Computed values

Cr1 Li1 Na1 O4 (Cmcm, no. 63) by PBEsol => ΔHf -2.02 eV per atom
Bi1 S1 Sb1 Te2 (R3m, no. 160) by optB88-vdW (remark: doubtful: it includes the strain energy of another functional's geometry) => ΔHf -0.20 eV per atom
InGa2P3 (P3m1) by PET-OMat-S (machine-learned potential) => ΔHf -0.33 eV per atom
In2 N5 Sc2 Y1 (Immm, no. 71) by PBE (remark: doubtful: it includes the strain energy of another functional's geometry) => ΔHf -0.97 eV per atom
Hf1 Pt1 Se4 (P-3m1, no. 164) by rev-vdW-DF2 => ΔHf -0.86 eV per atom
Nb2TiVO8 (Cm) by PBEsol => ΔHf -2.85 eV per atom
As1 Br1 Cd2 (P3m1, no. 156) by PBE (remark: doubtful: it includes the strain energy of another functional's geometry) => ΔHf -0.35 eV per atom
Au3 Fe3 Ni2 (P2/m, no. 10) by LDA => ΔHf 0.16 eV per atom
Ag3 Hg3 Sc1 Zr1 (Pm, no. 6) by MACE-MPA-0 (machine-learned potential) => ΔHf -0.14 eV per atom
N2 O1 Si1 Ti1 (Cc, no. 9) by rSCAN (remark: doubtful: it includes the strain energy of another functional's geometry) => ΔHf -1.93 eV per atom
tribarium silicate (I4/mcm, no. 140) by vdW-DF (remark: doubtful: it includes the strain energy of another functional's geometry) => ΔHf -3.10 eV per atom
Mo3 Nb1 Se8 (Pmm2, no. 25) by r²SCAN+D3(BJ) => ΔHf -0.80 eV per atom
Cs2 Pt3 S4 (Fmmm, no. 69) by RPBE (remark: doubtful: it relaxed to a cell whose proportions differ from the given one's by over 8%) => ΔHf -0.72 eV per atom
MoW3Pt6Au6 (I4mm) by r²SCAN (remark: doubtful: it includes the strain energy of another functional's geometry) => ΔHf 0.39 eV per atom
Ba3 Nb1 O8 Ta1 (R3m, no. 160) by PBE => ΔHf -3.05 eV per atom
Sr2TiSnO6 (P4/mmm) by MACE-MPA-0 (machine-learned potential) => ΔHf -2.81 eV per atom
cesium zirconium iodide (Fm-3m, no. 225) by TPSS (remark: doubtful: it includes the strain energy of another functional's geometry) => ΔHf -1.40 eV per atom
In2SeS (R3m), sheet, 1 layer by PBEsol+D3(BJ) (remark: doubtful: it includes the strain energy of another functional's geometry) => ΔHf -0.41 eV per atom
Co3 Fe2 Ni3 (P-4m2, no. 115) by PET-OMat-S (machine-learned potential) => ΔHf -0.04 eV per atom
Cd1 Te2 Zn1 (P3m1, no. 156) by WC (remark: doubtful: it includes the strain energy of another functional's geometry) => ΔHf -0.27 eV per atom
Al2 C1 S1 (R3m, no. 160) by LDA (remark: doubtful: it includes the strain energy of another functional's geometry) => ΔHf -0.50 eV per atom
La1 O6 Sc2 Y1 (Cm, no. 8) by SevenNet-l3i5 (machine-learned potential) => ΔHf -3.44 eV per atom
Rb2Mg2Br3I3 (P-6m2) by RPBE => ΔHf -1.46 eV per atom
Cd2 Hg1 S2 Se2 Zn1 (Aem2, no. 39) by PBEsol => ΔHf -0.51 eV per atom
Al3 Ga1 Sb4 (R3m, no. 160) by PET-MAD-S 1.6+D3(BJ) (machine-learned potential) => ΔHf -0.22 eV per atom
Al2 Ga3 In1 N6 (Cm, no. 8) by SevenNet-0 (machine-learned potential) => ΔHf -0.70 eV per atom
Mo1 N1 W1 (P2/m, no. 10) by PET-OMat-S (machine-learned potential) => ΔHf -0.23 eV per atom
Sr4Hf3NbO12 (P-1) by PBEsol => ΔHf -3.35 eV per atom
Nb1 Se4 W1 (Pmn2₁, no. 31) by PBE+D3(BJ) => ΔHf -0.60 eV per atom
Al1 Ga3 O6 (R3, no. 146) by PW91 => ΔHf -2.17 eV per atom
Ta8NbWC10 (P2/m) by PBEsol => ΔHf -0.58 eV per atom
Hf1 O8 Ti1 Zr2 (P1, no. 1) by PBE => ΔHf -3.33 eV per atom